Calculated properties

thermal-mode ALD Mo on Mo(110) (precursor: Mo(C<sub>6</sub>H<sub>6</sub>)<sub>2</sub>, co-reactant: HCOOH), doses: 10 Pa for 2 s then 100 Pa for 10 s, with 5 s purges by a mean-field microkinetic model on r²SCAN+rVV10//rev-vdW-DF2 (worse than guessing on published processes) (remark: this model missed its lab check; the model has no sink for the precursor's carbon, so any that stays limits growth; saturation is unsure, as dense layers rebuild the surface; unlimited, CVD-like growth from an endless supply of gas, with solid MoO2 favoured) → net Mo atom uptake per ALD cycle at 100 °C 13000 atoms/nm², net Mo atom uptake per ALD cycle at 200 °C 280 atoms/nm²